With DFT (LDA), we obtain for magnesium dithiocyanate (#12) a mass density of 2.18 g/cc.

With rev-vdW-DF2, we obtain for LiAlP2Se6 (P312) a mass density of 4.08 g/cc and a signed distance to the hull of all other phases (positive above) of -38 meV per atom.